[B3LYP-D4/C-PCM] the aqueous cleavage of the Ge-Ge bond of GeH(GeH3)(SiH3)-GeH3 (a cluster model of SiGe) by OH⁻, 3 further explicit waters, etchant at 1 mol/L, direct path with no adduct (remark: this method missed its lab check; ωB97M-V's barriers for Ge and SiGe are far above those from measured etch rates): Gibbs free energy increase at 25 °C between the two points that define the ωB97M-V barrier = 116.0 kJ mol⁻¹
[transition-state theory on CCSD(T)//PBE0-D3(BJ)] gas-phase reaction BiH2(nPr) → BiH + C3H8 (remark: not checked against measurements; the products need a change of spin): log10[k∞(200 °C)/s⁻¹] = -2.9, log10[k∞(300 °C)/s⁻¹] = 0.0, log10[k∞(400 °C)/s⁻¹] = 2.0
[DFT (r2SCAN)] In,Ta:HfO2, orthorhombic Pbcn, 6.25% In + 6.25% Ta on cation sites, cell and ions relaxed to zero stress, single Hf28In2Ta2O64 SQS cell (remark: not checked against measurements): energy difference from the polar Pca2_1 phase, E − E(Pca2_1) = 2.6 meV per formula unit
[DFT (r2SCAN)] polar Pca2₁ phase of HfO2 with 6.25 cat.% Al and 6.25 cat.% Nb, cell and ions relaxed to zero stress, single Hf28Al2Nb2O64 SQS cell (remark: not checked against measurements): average high-frequency dielectric constant ε∞ = 4.74
[ωB97M-V//ωB97X-D3(BJ)] gaseous Rh(allyl), name: (allyl)rhodium (remark: more diffuse functions might bind the anion more): anion energy change on optimisation from the neutral molecule's geometry = 0.00 eV
[HSE06 ΔSCF on r2SCAN+rVV10 geometries] pristine p(2×2)-reconstructed Si(100) with buckled dimers, C atom (in CH3; bonded to 3 H, and to Si of the surface) of reacted AlMe2Cl (split into CH3AlCl (on Si) and CH3 (on Si)), surface coverage 0.85 nm⁻² (remark: its lab check passed, but had no case like this; other products may be lower): C 1s BE (vs. E_vac of the adsorbate-free surface, one-point calibration to experiment) = 288.71 eV
[HSE06 on r2SCAN geometries] amorphous gallium-zinc oxide (2:1 Ga:Zn), O atom (bonded to 3 Ga; 2.78 Å from the defect) at an O vacancy holding two H (charge 0; as two H on metals; the missing O was bonded to 3 Ga; nearest metals Ga at 1.9 Å, Ga at 2.0 Å, Ga at 2.4 Å, Ga at 3.3 Å and Ga at 3.4 Å) (remark: such values missed their lab check; a learned potential made the glass): ¹⁷O quadrupole coupling C_Q (eQV_zz/h) = 6.02 MHz
[PBE0-D3(BJ)/SMD//B3LYP-D4 with no outer waters] aqueous conversion of [MoO2(C2H3O2)(OH)(H2O)2] (distorted octahedral, singlet, ligand bound by 1 carboxyl O) to [MoO2(C2H3O2)(OH)(H2O)] (octahedral, singlet, ligand bound by 2 carboxyl O), balanced by liquid water; ligand, in any protonation state: acetate (remark: not checked against measurements): standard Gibbs free energy change at 25 °C = -9.3 kJ mol⁻¹
[DFT (PBEsol)] Cu vacancy on Al/Cu-terminated D513 Cu2Al3(10-10), unreconstructed surface, lowest-energy termination (remark: the same calculation in r2SCAN missed its lab check on pure metals' adatoms; its lowest form is Cu vacancy plus Al on Cu's site plus Cu on Al's site; this ideal face wouldn't be stable in equilibrium): energy barrier to migration parallel to [010] = 1.50 eV, diffusion barrier along [010] measured from the lowest-energy metastable state on the pathway = 1.42 eV, energy barrier to migration at right angles to [010] = 1.04 eV, hopping barrier across [010] measured from the deepest metastable state on the hop path = 0.96 eV
[DFT (r2SCAN)] hexagonal molybdenum phosphide (MoP) (P-6m2), freestanding 0.8-nm-thick (0001)-oriented thin film, 5-atomic-layer slab, Mo termination on both surfaces, ordered H overlayer adsorbed on the upper one at a coverage of 5.5 atoms/nm², 300 K, current ∥ [11-20], atomic-sphere projection (remark: magnetic here, unlike the bulk, perhaps spuriously; functionals differ widely on its moments): fraction of the ballistic conductance carried by the adsorbed H atoms = 0.2 %, fraction of the ballistic conductance carried by layer 1 from the top (Mo) = 35.8 %, fraction of the ballistic conductance carried by layer 2 from the top (P) = 1.1 %, fraction of the ballistic conductance carried by layer 3 from the top (Mo) = 30.1 %, fraction of the ballistic conductance carried by layer 4 from the top (P) = 1.2 %, fraction of the ballistic conductance carried by layer 5 from the top (Mo) = 31.6 %
[DFT (LDA)] perovskite SrTiO3 with 4 Ca for Sr in 8 formula units, one quasi-random cell, (001) film at -1% biaxial strain, space group Pm, pseudocubic axes a ≤ b (remark: the same calculation in r2SCAN+rVV10 missed its lab check; the perovskite cell's tilts and polarity may come from its cation order; for one orientation of the dopants; the cell is polar, so this may be a frozen ferroelectric's response; r2SCAN+rVV10 missed a lab check of how strain shifts anatase's soft mode; omits the quantum motion that keeps real SrTiO3 non-polar): wavenumber of the soft transverse optical phonon polarised along a = 96 1/cm, frequency of the b-polarised soft phonon = 88 1/cm, soft TO mode frequency for E ∥ c = 114 1/cm, relative weight of the soft mode in the phonon part of the permittivity (E ∥ a) = 0.23, soft-mode share of the b-axis lattice permittivity = 0.33, relative weight of the soft mode in the phonon part of the permittivity (E ∥ c) = 0.23
[PBEsol ΔSCF on r2SCAN+rVV10 geometries] dried amorphous SiO2, with strained, exposed Si and 1.4 free OH per nm², C atom (bonded to 3 H and C; 2.8 Å above the adsorbate-free surface's top heavy atom) of intact adsorbed SiMe3(NEt2), coverage 0.69 per nm² (remark: not checked against measurements; one small patch, and a learned potential made the glass; the surface is metastable, as it has a lower form): core-level C 1s binding-energy shift (relative to C bonded to 3 H and C in gaseous SiMe3(NEt2)) = 1.09 eV